Calculated properties

wurtzite AlN with 8.33% Zn and 8.33% Ti on the cation sublattice, (0001) thin film under -1% biaxial strain, one quasirandom Al₄₀Zn₄Ti₄N₄₈ supercell, monodomain state | r²SCAN+rVV10 | clamped-ion contribution to the piezoelectric constant e33: -0.61 C m⁻² | e33 (internal-strain contribution): 2.12 C m⁻² | clamped-ion component C33 of the elastic tensor: 466 GPa
gaseous P(NH2)2, name: diamidophosphorus | ωB97M-V without VV10//ωB97X-D3(BJ) (remark: not checked against measurements) | electronic contribution to the mean static polarizability: 7.26 Å³